r2SCAN meta-GGA gives the (0 0 1) face of tetragonal TiV (P4/nmm, no. 129) (6.4 Å slab) a near-Fermi-level density of states (DOS, window half-width ≈ 0.2 eV) of 1.125 states/eV per atom. GGA-PBEsol predicts that the (1 0 0) face of tetragonal Sr2Cu2CoO2S2 (I4/mmm, no. 139) (5.7 Å slab) has a near-Fermi-level density of states (DOS, window half-width ≈ 0.2 eV) of 0.330 states/eV per atom, a near-EF spin polarization of -49.91 % and a largest atomic spin magnetic moment of 1.929 μB. r2SCAN meta-GGA gives tetragonal Ir4Co (I4/m, no. 87) a near-Fermi-level density of states (DOS, window half-width ≈ 0.2 eV) of 0.845 states/eV per atom, a near-EF spin polarization of -16.31 % and a largest atomic spin magnetic moment of 1.907 μB. r2SCAN meta-GGA predicts that orthorhombic Zr5CN4 (Immm, no. 71) has a near-Fermi-level density of states (DOS, window half-width ≈ 0.2 eV) of 0.311 states/eV per atom. GGA-PBEsol gives the (11-20) surface of SrAu2Ga (P63/mmc) (11.3 Å film) (remark: doubtful) a near-Fermi-level density of states (DOS, window half-width ≈ 0.2 eV) of 0.586 states/eV per atom. r2SCAN meta-GGA predicts that the (1 1 0) face of tetragonal RuPt8 (I4/mmm, no. 139) (11.7 Å slab) has a near-Fermi-level density of states (DOS, window half-width ≈ 0.2 eV) of 1.675 states/eV per atom. HSE12s predicts that the (10-10) face of hexagonal PdNiGe (P-62m, no. 189) (16.1 Å slab) has a near-Fermi-level density of states (DOS, window half-width ≈ 0.2 eV) of 0.228 states/eV per atom. r2SCAN+D3(BJ)+SOC gives the (1 0 1) face of tetragonal Ag4Sn (I4/m, no. 87) (7.1 Å slab) a near-Fermi-level density of states (DOS, window half-width ≈ 0.2 eV) of 0.371 states/eV per atom. MS1 predicts that VWMoRu (F-43m) has a near-Fermi-level density of states (DOS, window half-width ≈ 0.2 eV) of 0.912 states/eV per atom and a ⟨vF⟩ of 3.626 10⁵ m/s. GGA-PBEsol predicts that the (10-11) surface of V2WMo2 (R-3m) (10.8 Å film) has a near-Fermi-level density of states (DOS, window half-width ≈ 0.2 eV) of 0.869 states/eV per atom. HSE06 hybrid DFT gives the (100) surface of Ni8Cu3 (C2/m) (7.5 Å film) a near-Fermi-level density of states (DOS, window half-width ≈ 0.2 eV) of 0.231 states/eV per atom, a near-EF spin polarization of -1.58 % and a largest atomic spin magnetic moment of 1.123 μB. r2SCAN meta-GGA predicts that the (1 0 0) face of perovskite SrIrO3 (8.4 Å slab) (remark: doubtful: the cells may differ in a second way, such as a distortion that only some of them made, so their differences needn't come from the stated change) has a near-Fermi-level density of states (DOS, window half-width ≈ 0.2 eV) of 0.598 states/eV per atom. DFT-LDA predicts that the (11-20) face of rhombohedral VZrCN (R-3m, no. 166) (7.7 Å slab) has a near-Fermi-level density of states (DOS, window half-width ≈ 0.2 eV) of 0.550 states/eV per atom. TASK predicts that the (11-20) face of rhombohedral Hf3ZrCN2 (R3m, no. 160) (8.0 Å slab) has a near-Fermi-level density of states (DOS, window half-width ≈ 0.2 eV) of 0.374 states/eV per atom. r2SCAN+rVV10 predicts that the (10-10) face of trigonal Pt8Ag (P-31m, no. 162) (8.3 Å slab) has a near-Fermi-level density of states (DOS, window half-width ≈ 0.2 eV) of 1.619 states/eV per atom. SCAN+rVV10 gives the (10-10) surface of La3BiSe2 (P-3m1) (3.8 Å film) (remark: doubtful) a near-Fermi-level density of states (DOS, window half-width ≈ 0.2 eV) of 0.172 states/eV per atom.